Calculated properties

1. amorphous indium gallium oxide (In:Ga = 2:1 in atomic ratio) with interstitial oxygen, at a site where it rests at charge 0 as a peroxide ion, with O bonded to Ga at 2.14 Å, In at 2.24 Å, In at 2.44 Å, and O bonded to Ga at 2.05 Å, In at 2.23 Å, In at 2.40 Å, In at 2.63 Å, Fermi level at the conduction band minimum, against ½O2: DFT-r2SCAN (remark: a learned potential made the glass; not checked against measurements, and a related check on crystals missed; one site in one model) defect formation energy E^f[X^q] for q = -2 -1.05 eV
2. one added water molecule (whole or as two hydroxyls) in amorphous Ga-Zn oxide (Ga:Zn = 5:1), mean over sites beside voids, Fermi level at the conduction band minimum, against water vapour: HISS (remark: a learned potential made the glass; not checked against measurements, and a related check on crystals missed; without dispersion) formation energy, charge 0, as two hydroxyls -0.39 eV, energy of formation, q = 0, as an intact molecule -0.40 eV
3. NH$_2$ on Ru(10$\bar{1}$5) in the presence of preadsorbed Cp (1.8 × 10¹⁴ cm⁻²), 1.69 nm² of surface per periodic cell: rev-vdW-DF2 (remark: this method missed its lab check on clean surfaces) energy of formation from NH$_3$(g) and H$_2$(g) -1.10 eV
4. atomic Ir adsorbed on Al/Ir-terminated IrAl(110) precovered with 15.6 Al per nm², 1.02 nm² cell: RPBE//rev-vdW-DF2 (remark: the same calculation in rev-vdW-DF2 missed its lab check on clean surfaces) E$_{form}$ relative to bulk Ir -0.13 eV, adsorption energy difference from the bare surface (positive if weaker) -1.66 eV
5. CH$_3$CCH$_3$ adsorbed on θ-CuAl$_2$(101) (Al/Cu-terminated): rev-vdW-DF2 (remark: this method missed its lab check) energy of formation from CH$_4$(g) and H$_2$(g) 2.40 eV
6. interstitial H near the interface of amorphous La2O3 on amorphous SiO2, 4.2 Å into the amorphous SiO2 from interface 1, bonded to 1 O at charge +1, bonded to 1 Si at charge -1, Fermi level at the VBM of amorphous La2O3, against H2 molecules: DFT-HSE06 (remark: one site in one model; its depth differs with its charge; not checked against measurements) E^f (q = -1) 4.25 eV
7. Al(CH$_3$CH(CH$_2$)CH$_3$)2 surface species on the Al-terminated (10$\bar{1}$1) facet of Ni$_2$Al$_3$: rev-vdW-DF2 (remark: this method missed its lab check) formation energy relative to Al(s), CH$_4$(g) and H$_2$(g) 3.91 eV
8. silicon vacancy (V_Si) near the interface of SiO$_2$ with (001)-oriented Si$_{0.5}$Ge$_{0.5}$ coherently strained to silicon, d = 4.9 Å from interface 1 into Si$_{0.5}$Ge$_{0.5}$, Ge_2Si_2 coordination, Fermi level at the Si$_{0.5}$Ge$_{0.5}$ valence-band maximum, Si reference: DFT-r2SCAN (remark: one site in one model; not checked against measurements) E^f (q = +1) 3.67 eV
9. Ti(CH$_3$NCH$_2$)(N(CH$_3$)$_2$)3 adsorbed at the Ti$_5$Si$_3$(0001) facet with mixed silicon and titanium termination: rev-vdW-DF2 (remark: this method missed its lab check; the program warned about an electronic state; some starts fell apart, so it may be short-lived) ΔE$_f$ [Ti(s), CH$_4$(g), NH$_3$(g), H$_2$(g) reference] 2.76 eV
10. O vacancy near the a-Al$_2$O$_3$/ZnO(11$\bar{2}$0) interface, 5.5 Å into the ZnO from interface 1, at a site bonded to 4 Zn, Fermi level at the VBM of ZnO, against O2 molecules: HISS (remark: one site in one model; not checked against measurements) E^f (q = +2) -0.07 eV, E^f (q = +1) 2.40 eV, E^f (q = 0) 4.39 eV
11. CHOH adsorbed on Ir(111) precovered with 7.8 CO per nm², 1.03 nm² cell: RPBE//rev-vdW-DF2 (remark: the same calculation in rev-vdW-DF2 missed its lab check on clean surfaces; the layer rearranges into a higher form than its reference, and a lower one may exist) reaction energy to form it from the gases CH$_4$, H$_2$O and H$_2$ 2.46 eV, adsorption energy difference from the bare surface (positive if weaker) 0.91 eV
12. atomic H adsorbed on Rh(211) precovered with 1.7 (EtCp) per nm², 1.78 nm² cell: r²SCAN+rVV10//rev-vdW-DF2 (remark: the same calculation in rev-vdW-DF2 missed its lab check on clean surfaces; the slab's lower magnetic state isn't used) formation energy referenced to gas-phase H$_2$ -0.62 eV
13. interstitial F near the interface of amorphous HfO2 on amorphous InGaZn4O7, 1.9 Å into the amorphous InGaZn4O7 from interface 1, bonded to 2 Zn at charge -1, Fermi level at the VBM of amorphous InGaZn4O7, against F2 molecules: DFT-r2SCAN (remark: one site in one model; includes a wider rearrangement of the stack; the defect moves or rebonds away from this site; not checked against measurements) E^f (q = -1) -1.07 eV
14. CN on Al/Co-terminated CoAl(110) in the presence of preadsorbed nitrogen (4.4 × 10¹⁴ atoms/cm²), 0.91 nm² of surface per periodic cell: rev-vdW-DF2 (remark: this method missed its lab check on clean surfaces) reaction energy to form it from the gases CH$_4$, NH$_3$ and H$_2$ 1.88 eV, adsorption energy difference from the bare surface (positive if weaker) 0.25 eV
15. O monovacancy near the interface of Al$_2$O$_3$-capped, In-terminated InP(001), 4.6 Å into the amorphous Al2O3 from interface 1, the upper cation-terminated (001) face of InP against Al2O3, at a site bonded to 3 Al, Fermi level at the VBM of InP, against O2 molecules: HISS (remark: one site in one model; not checked against measurements) E^f (q = 0) 6.77 eV
16. SiH$_3$SiH$_2$(ads) on Mo$_5$Si$_3$(110) with Si termination: RPBE//rev-vdW-DF2 (remark: the same calculation in rev-vdW-DF2 missed its lab check) energy of formation from SiH$_4$(g) and H$_2$(g) -0.48 eV
17. Pt(CH3)Cp adsorbed on Pt(111): optB88-vdW//rev-vdW-DF2 (remark: the same calculation in rev-vdW-DF2 missed its lab check; an adsorbate's ring lies on the surface, and has nearly left its metal) formation energy relative to Pt(s), CH$_4$(g) and H$_2$(g) 5.29 eV
18. atomic Nb on Si-terminated NbSi$_2$(10$\bar{1}$2) with 9.8 Si per nm² preadsorbed, 1.53 nm² of surface per periodic cell: rev-vdW-DF2 (remark: this method missed its lab check on clean surfaces; the surface itself rearranges) E$_{form}$ relative to bulk Nb -0.92 eV, adsorption energy difference from the bare surface (positive if weaker) -1.22 eV
19. interstitial molecular O$_2$ in amorphous gallium zinc oxide (Ga:Zn = 2:1), at a void-edge site hosting molecular O$_2$ (S = 1) at q = 0, neither O coordinated to a metal, E$_F$ = E$_C$, O$_2$ gas reference: DD-PBE0 (remark: a learned potential made the glass; not checked against measurements, and a related check on crystals missed; without dispersion; one site in one model) defect formation energy E^f[X^q] for q = 0 0.40 eV, defect formation energy E^f[X^q] for q = -1 -0.46 eV, defect formation energy E^f[X^q] for q = -2 -2.02 eV
20. near-interfacial H_i defect in the a-Al$_2$O$_3$/single-layer MoS$_2$ heterostructure, 6.5 Å into the amorphous Al2O3 from interface 1, bonded to 1 O at charge +1, bonded to 2 Al at charge -1, Fermi level at the VBM of monolayer MoS2, against H2 molecules: r²SCAN+rVV10 (remark: one site in one model; not checked against measurements) E^f (q = +1) -1.50 eV
21. Cu(cyclo[CCHCHCHCH]) adsorbed on Al/Cu-terminated η2-CuAl(001) (axes b < c < a): optB88-vdW//rev-vdW-DF2 (remark: the same calculation in rev-vdW-DF2 missed its lab check) formation energy relative to Cu(s), CH$_4$(g) and H$_2$(g) 5.56 eV
22. La on Al's site near the interface of amorphous Al2O3 on amorphous InGa3Zn2O8, 0.4 Å into the amorphous InGa3Zn2O8 from interface 1, at a site bonded to 5 O, Fermi level at the VBM of amorphous InGa3Zn2O8, against double hcp La and fcc Al: DFT-HSE06 (remark: one site in one model; not converged with the cell's size; a hybrid's energy for a metal is a doubtful reference; not checked against measurements) E^f (q = 0) 1.40 eV
23. interstitial F in amorphous In-Ga-Zn oxide (In:Ga:Zn = 5:1:6), at a site where it rests at charge -1 as a fluoride ion, with F bonded to Zn at 1.95 Å, Zn at 1.97 Å, Fermi level at the conduction band minimum, against ½F2: DFT-HSE06 (remark: a learned potential made the glass; not checked against measurements; one site in one model; includes a lasting rearrangement of the glass) defect formation energy E^f[X^q] for q = -1 -2.84 eV
24. interstitial fluorine close to the interface of SiO$_2$ with the (001) face of silicon (model 2), interface 1, 1.3 Å on the Si side, 2 Si coordination for charge +1, 1 Si coordination for charge -1, E$_F$ = E$_V$ of Si, μ referenced to F$_2$ molecules: DFT-HSE06 (remark: one site in one model; includes a wider rearrangement of the stack; its rebonding leaves an atom further out short of a bond; the defect moves or rebonds away from this site; its depth differs with its charge; not checked against measurements) E^f (q = -1) -2.78 eV